Simulation summary

MgHfAgIn [P4mm] was studied in r2SCAN meta-GGA, where its real part of the dielectric constant at a wavelength of 633 nm equals -0.14 and its Im(ε) at 633 nm equals 26.

PrAgSb2 [P4/nmm] was studied in r2SCAN+rVV10, where its real part of the dielectric constant at a wavelength of 633 nm equals 5.7 and its Im(ε) at 633 nm equals 15.